At the mBEEF level, NiRh in I4_1/amd (remark: doubtful: a missing or small moment may come from starting with too little spin, or none) shows a DOS within ~0.2 eV of EF of 1.429 states/eV per atom.
According to GGA-PBEsol, the (101) Al4Mo2Sc surface in I4/mmm (8.2 Å thick film) has a DOS within ~0.2 eV of EF of 0.647 states/eV per atom.
At the GGA-PBEsol level, the (110) CoRh surface in P4/mmm (9.2 Å thick film) shows a DOS within ~0.2 eV of EF of 1.764 states/eV per atom, a spin polarization near the Fermi level of -27.43 % and a maximum atom-resolved spin moment of 1.829 Bohr magnetons.
According to HSE06 hybrid DFT, a slab model of the (001) surface of CoTi (about 8 Å thick, with nickel in place of the outermost cobalt) has a DOS within ~0.2 eV of EF of 0.546 states/eV per atom.